DFT results

Task: estimate the r2SCAN on r2SCAN+rVV10 geometries result for a Si atom (in a molecule with no bond to the surface; bonded to 2 H and 2 N) of intact adsorbed SiH2(NEt2)2 on α-cristobalite SiO2(101) with 4.9 single silanols per nm² (coverage 0.61 per nm²).
Answer: atoms-in-molecules (AIM) charge on Si in the ground state 2.84 e, Bader charge on core-ionised Si, counting the hole's positive charge 2.36 e and Bader electron gain ΔN of the adsorbate in response to core ionization (overestimates the transferred charge) 0.08

Q: What does r2SCAN on r2SCAN+rVV10 geometries give for a surface Si atom (bonded to 2 Si, and to F and N of the adsorbate; 0.4 Å below the adsorbate-free surface's top heavy atom) beside reacted NF3 (split into N (on Si) and 3 × F (on Si)) on bare Si(100), with buckled dimers (p(2×2)) (coverage 0.85 per nm²) (remark: other products may be lower)?
A: The atoms-in-molecules (AIM) charge on Si in the ground state is 1.40 e and the Bader charge on core-ionised Si, counting the hole's positive charge is 0.81 e.

Task: estimate the r2SCAN meta-GGA result for the vacancy-P pair (VN–PSi) in β-silicon nitride [#176] (charge state 0, at the N site coordinated by 3 Si at 1.73–1.74 Å) (remark: the vacancy's electrons may be shared out unevenly).
Answer: Bader charge of one Si atom 3.2 Å from the defect center 3.08 e, Bader charge of one N atom 3.2 Å from the defect center -2.30 e, Bader charge of one Si atom 3.5 Å from the defect center 3.09 e, Bader charge of one Si atom 3.7 Å from the defect center 3.09 e, Bader charge of one N atom 3.7 Å from the defect center -2.31 e and Bader charge of one N atom 3.8 Å from the defect center -2.32 e